Within HSE06 hybrid DFT, C on B's site next to a vacancy of B in BN [F-43m] (charge 0, spin 1, about Cs symmetry, nucleus: B with 4 N at 1.52 to 1.59 Å, 1.52 Å from the atom with the most spin, mean of 2 alike) (remark: in a test radical the isotropic part was over 25% off the all-electron value) is found to have a smallest-magnitude ¹¹B A-tensor principal component of -4.51 MHz, an intermediate-magnitude principal value of the ¹¹B hyperfine tensor of -8.40 MHz, a largest-magnitude principal value of the ¹¹B hyperfine tensor of -9.16 MHz and a part of the ¹¹B hyperfine constant a_iso due to core-electron spin polarization of 0.68 MHz.